* TiAuIn [#216]: r2SCAN meta-GGA a-axis lattice constant 6.294 Å, crystallographic density Dx 9.579 g/cm³, mean NN distance 2.726 Å, minimum first-shell distance around Ti 2.726 Å, longest Ti–X distance (X = first-shell neighbor) 2.726 Å
* V4SiS8 [#216]: DFT (PBEsol) V/N 16.2 A^3/atom
* MgCdZnO3 [#164], uniaxial strain ε = -1% along [0001]: HSEsol computed VBM–CBM gap 2.63 eV
* In2AlPSb2 [#8]: LAK (remark: doubtful: it includes the strain energy of another functional's geometry) E_form -0.34 eV atom⁻¹